## C16H12N2O5Zn (P2_1)
r2SCAN+rVV10 results
11 component of the elastic stiffness tensor in Voigt notation: 23.6 GPa
12 component of the elastic stiffness tensor in Voigt notation: 2.8 GPa
13 component of the elastic stiffness tensor in Voigt notation: 18.2 GPa
22 component of the elastic stiffness tensor in Voigt notation: 20.6 GPa
23 component of the elastic stiffness tensor in Voigt notation: 12.7 GPa
33 component of the elastic stiffness tensor in Voigt notation: 36.8 GPa